Simulation summary

compound, symmetry, system, theory, remark, result, lab value
TiVAs, P4/nmm, -, LDA, -, density of states N(E) averaged over approximately EF ± 0.2 eV 0.840 states/eV per atom, -
Zr3TaS8, R-3m, "neutral point defect Vac_{S} (next to 1 Ta and 2 Zr), 24-atom cell, μi = μi(pure element)", optB88-vdW, doubtful: it includes the strain energy of another functional's geometry, defect formation enthalpy ΔHf 4.09 eV, -
ZrMoSeTe3, P3m1, "neutral point defect Mo_{Zr}, supercell of 24 atoms", optB86b-vdW, -, density of states N(E) averaged over approximately EF ± 0.4 eV 0.446 states/eV per atom, -
BTO (BaTiO3), C2/m, -, HSE06, -, formation energy -3.16 eV/atom, BaTiO3 (P4mm): formation enthalpy = -1659.8 kJ/mol (298 K)
Hg4SiSe6, Cc, "point defect Al_{Si}, on 1 of 4 sublattice sites", PBEsol, -, lattice constant a 12.85 Å; cell length b 7.384 Å; lattice parameter c 12.83 Å; mean dopant–neighbour distance over the 4 closest atoms 2.372 Å; lattice volume change on a per-atom basis -0.001 %, -
Y2GeCl2, -, "neutral Cl-on-Ge antisite in a sheet, 45-atom cell, from the pure elements", r2SCAN, -, defect formation enthalpy ΔHf -1.10 eV, -
yttrium disilicide (YSi2), P6/mmm, "(10-11) face, thickness t = 10.4 Å", MS-PBEl, doubtful: it includes the strain energy of another functional's geometry, surface energy per unit area 0.50 J/m2, -
Rb2PdH2, I4/mmm, -, AM05, -, formation energy -0.29 eV/atom, -
CaIn2SnO6, R3, "neutral point defect Ca_{i}, supercell of 30 atoms", LDA, -, computed largest spacing between adjacent energy levels near the Fermi level 0.945 eV; computed electronic gap between occupied and empty levels 0.000 eV, -
LaN2, I4/mmm, "neutral point defect La_{i}, supercell size: 24 atoms, chemical potential limit: La-rich", LDA, doubtful: it includes the strain energy of another functional's geometry, defect formation enthalpy ΔHf 3.57 eV, -
Sn7SiGe8, P1, "neutral Si-on-Sn antisite (site 1 of 7), 32-atom cell, from the pure elements", PET-OMAD-S (machine-learned potential), -, defect formation enthalpy ΔHf 0.33 eV, -
SrPt2ZnIn, I-4m2, "point defect Cu_{Zn}, on 1 of 5 sublattice sites", vdW-DF3-opt1, -, density of states N(E) averaged over approximately EF ± 0.4 eV 0.432 states/eV per atom, -